Crystal & Space group & Functional & Result \\
\hline
Zr2Se & Pnnm & DFT-r2SCAN & stiffness coefficient c44 91.7 GPa; stiffness coefficient c55 76.7 GPa; stiffness coefficient c66 43.0 GPa \\
C14H28N2O12Zn & P-1, #2 & r2SCAN+rVV10 & average electron effective mass 23.00 mₑ \\
copper niobate (CuNb2O6) & C2/m, #12 & DFT-r2SCAN & bandgap pressure coefficient αP -9.0 meV/GPa; calculated V(dE_g/dV) 1.04 eV; calculated change in the smallest direct energy gap per unit volumetric strain 0.29 eV; volume dependence of the magnetic moment, ∂ln m/∂ln V 0.10; incompressibility K 115 GPa \\
Tl2TiSb2Se6 & C2/m, #12 & r2SCAN+rVV10 & thallium 6s occupation number per atom 1.9; Tl 6s-band center vs. VBM (occupied states) -5.18 eV; thallium 6p occupation number per atom 1.0; titanium 3d occupation number per atom 2.6; Ti 3d-band center vs. VBM (occupied states) -2.62 eV; antimony 5s occupation number per atom 1.9 \\
Na2Zn3F8 & C2/m, #12 & DFT-r2SCAN & stiffness coefficient c46 -1.1 GPa \\
C24H26N4 & P-1, #2 & r2SCAN+rVV10 & mh* at 22° from [1−10] 21 mₑ; mh* at 13° from [111] 30 mₑ; mh* at 12° from [01−1] 38 mₑ \\
Ca9As3N2 & P-3m1 & DFT-r2SCAN & bulk elastic modulus 50 GPa \\
Rb3Co2PaO6 & C2/m & r2SCAN+U & NN Co–O separation 2.20 angstrom; NN Pa–O separation 2.20 angstrom; NN Rb–O separation 2.81 angstrom \\
Ti8NbBi2 & C2/m, #12 & DFT-r2SCAN & average Bader charge of Ti 0.44 e; average Bader charge of Nb -0.72 e; average Bader charge of Bi -1.39 e \\
BiUTe & P4/nmm, #129 & r2SCAN+rVV10 & wavelength of the reflectance dip 600 nm; reflectance R(λ_dip) 30 % \\
C14H34CuN4O18S2 & P-1, #2 & r2SCAN+rVV10 & S quadrupolar coupling constant CQ (absolute value) 2.22 MHz; highest S NQR frequency 1.16 MHz \\
MgRhCuIn & Pmmm, #47 & DFT-r2SCAN & NN Cu–In separation 2.72 angstrom; NN Mg–Rh separation 2.72 angstrom \\